First-principles data

amorphous InGaZnO₄ surface at a coverage of 6.9 OH per nm², C atom (in CH3Ga; bonded to 3 H and Ga) of the adsorbed product of the step O-H* + O-GaMe2* → (O)2GaMe* + CH4 (earlier: GaMe3 binds at O-H and loses Me as CH4), adsorption density 0.86 nm⁻² by PBEsol ΔSCF on r2SCAN+rVV10 geometries (remark: not checked against measurements; one small patch, and a learned potential made the glass; the surface is metastable, as it has a lower form; the product may have lower forms) => C 1s core-electron binding energy shift (ΔCEBE) from C attached to 3 H and one Ga in gaseous Me3Ga -0.95 eV